Simulation summary

crystal  system  method  remark  result
α-cristobalite SiO2(101) with 4.9 single silanols per nm²  band of the bend of CH bonded to two C and Mg (the 3rd highest in wavenumber of 4 such; 2 modes per cell) at the reacting site after the step O-SiMe3* + MgCp2 → O-Mg(C5H5)* + Si(C5H5)Me3 (earlier: SiMe3(NMe2) binds at O-H and loses NMe2 as HNMe2), 1.6 nm² cell  r2SCAN+rVV10  such values missed their lab check in r2SCAN+rVV10; the product may have lower forms  lower end of the band's harmonic frequency range 878 cm^-1; max. harmonic freq. in the band 887 cm^-1
Si(110) surface with all other sites capped by H  band of the bend of SiH bonded to three Si (4 modes per cell) at the reacting site after the step SnH4(g) → SnH3* + H* (at two bonded surface atoms (bare Si and bare Si)), cell covering 1.3 square nanometres  r2SCAN+rVV10  the product may have lower forms  lower end of the band's harmonic frequency range 612 cm^-1; max. harmonic freq. in the band 642 cm^-1; ν̃_harm (E ⊥ surface) 639 cm^-1; harmonic wavenumber for an electric field parallel to the surface 630 cm^-1